First-principles data

[PBE0-D3(BJ) on r2SCAN+rVV10 geometries] glassy SiO2 of low density, one H2 molecule, at one cell's bottleneck, in a ring of 9 Si and 9 O atoms, centred 2.32 Å from the nearest atom of the undisturbed glass, closest contact H to O 2.15 Å (remark: not checked against measurements; the glass is a bond-switching model): permeation activation energy EP (maximum along the most favorable pathway through the glass, measured from the free gas) = 0.15 eV, migration barrier from the lowest-energy site to the highest saddle point on the most favorable path through the glass = 0.29 eV